low-density a-InGaZnO₄ (ρ = 5.24 g/cm³), Ga atom (bonded to 4 O; 3.43 Å from the defect) at an O vacancy (charge +2; the missing O was bonded to 1 Ga and 2 Zn; nearest metals Zn at 2.1 Å, Zn at 3.1 Å, Zn at 3.3 Å, Zn at 3.4 Å and In at 3.4 Å) by HSE06 on r2SCAN geometries (remark: such values missed their lab check; a learned potential made the glass; includes a lasting rearrangement of the glass) => quadrupole coupling C_Q of ⁷¹Ga -8.4 MHz